Simulation summary

When tetragonal Al<sub>5</sub>Pt<sub>2</sub>Co<sub>2</sub>Rh in No. 123 is calculated with TM, the magnetization M is 0.08 Bohr magnetons per atom.

When Ag7Cu in P4/mmm is calculated with MS2 (remark: doubtful: it includes the strain energy of another functional's geometry), the E<sub>f</sub> is 0.03 eV per atom.

When M-type lutetium orthotantalate in No. 15 (ε<sub>biax</sub> = +1% in the (001) plane, all other strains zero) is calculated with r2SCAN (remark: doubtful), the conduction-band effective mass is 1.51 m0.

When triclinic FeCuBr<sub>2</sub>I<sub>2</sub> in No. 1 ((010) biaxial strain, ε = -1%) is calculated with r2SCAN+rVV10, the conduction-band effective mass is 4.40 m0.